Simulation summary

According to MACE-MPA-0 (machine-learned potential), Be2MgAs2 (space group P-3m1, No. 164) has a formation energy of -0.32 eV per atom.